Crystal & Space group & System & Theory & Remark & Result \\
\hline
m-HfO2 & - & Au substitutional on Hf, total magnetic moment 1 μB for q = 0 and 0 μB for q = -1 & DD-r2SCAN & one charge is never the lowest (negative U); such values missed their lab check & emission width at 0 K (electron capture at charge 0) 0.57 eV \\
Si & - & Ni substitutional, total magnetic moment 0 μB for q = 0 and 1 μB for q = -1 & DD-r2SCAN & the spin is unsure; such values missed their lab check & emission width at 0 K (electron capture at charge 0) 0.12 eV \\
beta-Si3N4 & - & Si-on-N antisite, 3-fold Si-coordinated N site, mean distance 1.74 Å, total magnetic moment 1 μB for q = 0 and 0 μB for q = -1, metastable configuration for q = 0 & r2SCAN & one charge is never the lowest (negative U); such values missed their lab check & emission width at 0 K (electron capture at charge 0) 0.51 eV; emission width at 0 K (hole capture at charge -1) 0.47 eV \\
4H-SiC & P6_3mc, no. 186 & silicon divacancy (Va_Si–Va_Si), hh configuration (hexagonal Si site + hexagonal Si site), total magnetic moment 6 μB for q = -2 and 5 μB for q = -3, metastable configuration for q = -2 & DD-r2SCAN & the same atoms are lower as another defect; the spin is unsure; the pair isn't bound at some charges; such values missed their lab check & emission width at 0 K (electron capture at charge -2) 0.33 eV; emission width at 0 K (hole capture at charge -3) 0.33 eV \\